We ran HSE06 on Zr at the Y position (ZrY) in spinel Se₄Y₂Zn and found that its transition level above valence band (+1/0) is 1.04 eV and its transition level below conduction band (+1/0) is 0.01 eV.